Simulation summary

crystal & space group & method & result \\
\hline
K2UZr2Se6 & C2/m & r2SCAN+rVV10 & 3p orbital population per K atom (occupied states) 6.0; DOS-weighted average of E − EF over occupied K 3p states -15.23 eV; 6d orbital population per U atom (occupied states) 2.3; 5f orbital population per U atom (occupied states) 3.0; DOS-weighted average of E − EF over occupied U 5f states -1.01 eV; 4d orbital population per Zr atom (occupied states) 2.7 \\
Y5In4Al & P4/mmm & r²SCAN & 3p orbital population per Al atom (occupied states) 2.2; DOS-weighted average of E − EF over occupied Al 3p states -2.30 eV \\
Pt3Cd2Ga & R-3m & r²SCAN & 5d orbital population per Pt atom (occupied states) 9.2; DOS-weighted average of E − EF over occupied Pt 5d states -3.19 eV; 4d orbital population per Cd atom (occupied states) 10; DOS-weighted average of E − EF over occupied Cd 4d states -8.96 eV; 4s orbital population per Ga atom (occupied states) 1.3; DOS-weighted average of E − EF over occupied Ga 4s states -7.21 eV \\
HfTi5In2 & I4/mmm & r²SCAN & 5p orbital population per In atom (occupied states) 2.6; DOS-weighted average of E − EF over occupied In 5p states -2.55 eV \\
NiIrSn4 & P4/mmm & r²SCAN & 3d orbital population per Ni atom (occupied states) 8.9; DOS-weighted average of E − EF over occupied Ni 3d states -2.16 eV; 5d orbital population per Ir atom (occupied states) 8.2; DOS-weighted average of E − EF over occupied Ir 5d states -3.04 eV; 5s orbital population per Sn atom (occupied states) 1.4; DOS-weighted average of E − EF over occupied Sn 5s states -7.89 eV \\
trigonal Ba3MnO8Ti2 & No. 164 & r2SCAN+U & 5p orbital population per Ba atom (occupied states) 5.9; DOS-weighted average of E − E_VBM over occupied Ba 5p states -11.61 eV; 3d orbital population per Mn atom (occupied states) 5.2; DOS-weighted average of E − E_VBM over occupied Mn 3d states -2.13 eV; 3d orbital population per Ti atom (occupied states) 2.1; DOS-weighted average of E − E_VBM over occupied Ti 3d states -3.22 eV \\
trigonal IrLaNiO6 & No. 149 & r2SCAN+U & 5d orbital population per Ir atom (occupied states) 6.0; DOS-weighted average of E − E_VBM over occupied Ir 5d states -4.90 eV; 2p orbital population per O atom (occupied states) 4.8; DOS-weighted average of E − E_VBM over occupied O 2p states -3.11 eV \\
monoclinic CaS3Sn & No. 14 & r2SCAN+rVV10 & 5s orbital population per Sn atom (occupied states) 1.2; DOS-weighted average of E − E_VBM over occupied Sn 5s states -8.25 eV; 5p orbital population per Sn atom (occupied states) 2.0; 3p orbital population per S atom (occupied states) 4.9; DOS-weighted average of E − E_VBM over occupied S 3p states -1.96 eV \\